First-principles data

Compound & Symmetry & Case & Method & Bulk modulus [GPa] \\
\hline
Ca2CN2H2 & P-3m1, trigonal & with the lattice vectors of Sr2CN2H2 & r²SCAN & 24 \\